Simulation summary

When HfCrSb4 (space group Cm) is calculated with r2SCAN meta-GGA, the bulk modulus B is 62 GPa.
When C12H12Eu2O16 (space group P-1) is calculated with r2SCAN+rVV10, the bulk modulus B is 35 GPa.
When ScHf3 (space group P63/mmc) is calculated with r2SCAN meta-GGA, the bulk modulus B is 95 GPa.
When 6-MnP4 is calculated with r2SCAN meta-GGA, the bulk modulus B is 144 GPa.
We ran r2SCAN meta-GGA on Pd8AgGa2 (space group C2/m) and found that its bulk modulus B is 160 GPa.
We ran r2SCAN meta-GGA on Y3MnGaS7 (space group P63) and found that its bulk modulus B is 62 GPa.
We ran r2SCAN+rVV10 on Sc2CF2 (space group R-3m) and found that its bulk modulus B is 64 GPa.
When Fe3As (space group Pm-3m) is calculated with r2SCAN meta-GGA, the bulk modulus B is 153 GPa.